Calculated properties

formula; space group; case; method; remark; result
hexagonal FeIrGa(101̄0) slab; P6̄2m, hexagonal; d_slab = 16.4 Å; optPBE-vdW; -; "density of states within about 0.2 eV of the Fermi level 0.782 states/eV per atom; spin polarisation near the Fermi level -24.63 %; largest spin moment on one atom 2.719 μB"
hexagonal cobalt metal(0001) slab; P6/mmm, hexagonal; d_slab = 8.0 Å; HISS; doubtful: the cells may be in different spin or electronic states, so their differences needn't come from the stated change; "density of states within about 0.2 eV of the Fermi level 0.162 states/eV per atom; spin polarisation near the Fermi level 6.55 %; largest spin moment on one atom 2.178 μB"
cubic MoMnIrSi(110) slab; F4̄3m, cubic; d_slab = 4.2 Å; GGA-PBEsol; doubtful; "density of states within about 0.2 eV of the Fermi level 0.726 states/eV per atom; spin polarisation near the Fermi level 5.01 %; largest spin moment on one atom 3.056 μB"
cubic Mn₂CoZn(110) slab; F4̄3m, cubic; d_slab = 4.0 Å; PBEsol+SOC; doubtful; density of states within about 0.2 eV of the Fermi level 0.789 states/eV per atom
Co2GaGe2; P-3m1; -; r²SCAN; -; density of states within about 0.2 eV of the Fermi level 0.330 states/eV per atom
rhombohedral Hf₃C₂(112̄0) slab; R3̄m, rhombohedral; d_slab = 9.8 Å; r2SCAN+SOC; -; density of states within about 0.2 eV of the Fermi level 0.599 states/eV per atom
tetragonal U₂RhC₂(001) slab; I4/mmm, tetragonal; d_slab = 12.3 Å; mBEEF; -; "density of states within about 0.2 eV of the Fermi level 1.452 states/eV per atom; spin polarisation near the Fermi level 82.87 %; largest spin moment on one atom 1.653 μB"
Au₂Al; -; (110) slab, about 10 Å thick, with mercury in place of the outermost gold; HSE12s; doubtful; density of states within about 0.2 eV of the Fermi level 0.218 states/eV per atom
cubic ScFeIrRh(110) slab; F4̄3m, cubic; d_slab = 4.4 Å; GGA-PBEsol; -; "density of states within about 0.2 eV of the Fermi level 1.021 states/eV per atom; spin polarisation near the Fermi level -4.26 %; largest spin moment on one atom 2.795 μB"
tetragonal Ta₅Ru₃; P4/mmm, tetragonal; -; r²SCAN; -; density of states within about 0.2 eV of the Fermi level 1.073 states/eV per atom
Au₅Ag; -; (101̄0) slab, ~9 Å slab cut parallel to the {11-20} planes of the hexagonal parent structure; r²SCAN; -; density of states within about 0.2 eV of the Fermi level 0.262 states/eV per atom
NaCl-type gallium monophosphide; -; -; PBEsol+D3(BJ); -; "density of states within about 0.2 eV of the Fermi level 0.535 states/eV per atom; mean Fermi velocity 8.266 10⁵ m/s"
tetragonal Mg₃Sc₄Hf(110) slab; P4/mmm, tetragonal; d_slab = 6.8 Å; HSE; -; density of states within about 0.2 eV of the Fermi level 0.859 states/eV per atom
monoclinic Nb₂CoSi₂(001) slab; C2/m, monoclinic; d_slab = 15.9 Å; GGA-PBEsol; -; density of states within about 0.2 eV of the Fermi level 0.594 states/eV per atom
tetragonal Ni₂ZrGe₂(100) slab; I4/mmm, tetragonal; d_slab = 3.8 Å; GGA-PBEsol; -; density of states within about 0.2 eV of the Fermi level 0.816 states/eV per atom
hexagonal SrPtIn(101̄0) slab; P6̄2m, hexagonal; d_slab = 19.7 Å; DFT-LDA; -; density of states within about 0.2 eV of the Fermi level 0.542 states/eV per atom
tetragonal Ni₂AuCu(110) slab; P4mm, tetragonal; d_slab = 7.7 Å; r²SCAN; -; "density of states within about 0.2 eV of the Fermi level 0.758 states/eV per atom; spin polarisation near the Fermi level -59.07 %; largest spin moment on one atom 0.742 μB"
tetragonal Fe₄CoPt₃(100) slab; I4/mmm, tetragonal; d_slab = 3.8 Å; HSE; doubtful: the cells may be in different spin or electronic states, so their differences needn't come from the stated change; "density of states within about 0.2 eV of the Fermi level 0.249 states/eV per atom; spin polarisation near the Fermi level 9.16 %; largest spin moment on one atom 3.577 μB"
Sr5Ca2; C2/c; (001) surface, 10.6 Å film; SOGGA; doubtful; density of states within about 0.2 eV of the Fermi level 1.523 states/eV per atom
rhombohedral MgNi₄Ga₃; R3̄m, rhombohedral; -; r²SCAN; -; density of states within about 0.2 eV of the Fermi level 0.423 states/eV per atom
monoclinic V₂IrTe₆(110) slab; C2/m, monoclinic; d_slab = 7.7 Å; DFT-LDA; -; "density of states within about 0.2 eV of the Fermi level 0.728 states/eV per atom; spin polarisation near the Fermi level 39.65 %; largest spin moment on one atom 1.282 μB"
tetragonal IrPt(001) slab; I4₁/amd, tetragonal; d_slab = 15.5 Å; optPBE-vdW; -; density of states within about 0.2 eV of the Fermi level 1.275 states/eV per atom
tetragonal CoPt₂Ni(110) slab; P4/mmm, tetragonal; d_slab = 5.7 Å; MVS; -; "density of states within about 0.2 eV of the Fermi level 1.298 states/eV per atom; spin polarisation near the Fermi level -81.15 %; largest spin moment on one atom 2.310 μB"
ZrCuGe; Pnma; (001) surface, 3.7 Å film; r²SCAN; -; density of states within about 0.2 eV of the Fermi level 0.653 states/eV per atom